First-principles data

1. gaseous MoO(OMe)2, name: dimethoxooxomolybdenum: ωB97M-V//ωB97X-D3(BJ) (remark: not checked against measurements; a ground state's spin is unsure) vertical ionization energy 7.44 eV, adiabatic ionization energy 7.31 eV, vertical electron affinity 0.33 eV, adiabatic electron affinity 1.06 eV
2. gaseous InBr3(CO), name: tribromo(carbonyl)indium: CCSD(T)//ωB97X-D3(BJ) (remark: not checked against measurements) vertical ionization energy 10.63 eV, adiabatic ionization energy 9.95 eV, vertical electron affinity 0.76 eV, adiabatic electron affinity (the anion is in loosely held pieces) 2.21 eV, anion vertical detachment energy (the anion is in loosely held pieces) 3.38 eV
3. gaseous C(OH), name: hydroxocarbon: r2SCAN-D4//ωB97X-D3(BJ) (remark: not checked against measurements) vertical ionization energy 8.83 eV, adiabatic ionization energy 8.24 eV
4. gaseous Si(NsBu2), name: (di-sec-butylamido)silicon: B2GP-PLYP-D3(BJ)//ωB97X-D3(BJ) (remark: not checked against measurements) vertical ionization energy 5.98 eV, adiabatic ionization energy 5.73 eV